[DFT-PBEsol] Pd3Ag4 (space group Immm): volume = 15.6 Å³/atom
[DFT-r2SCAN] TiPtGe₂ (space group Pmc2₁, orthorhombic): volume = 16.7 Å³/atom
[PET-OMAD-S (machine-learned potential)] Ca2Rh6B (space group Fm-3m): volume = 14.6 Å³/atom
[DFT-HSE06] In₂NbVO₈ (space group Amm2, orthorhombic): volume = 14.3 Å³/atom